Computed values

At the r2SCAN level, Ba2Al3GaSe8 (space group Pm) shows a mean electronic relative permittivity of 4.845 and a long-wavelength refractive index (mean over directions) of 2.201.
At the HSE06 level, ordered Sc0.75In0.25N (space group P4/mmm) (uniaxially strained by +0.5% along [001]) shows a calculated smallest direct gap of 1.395 eV.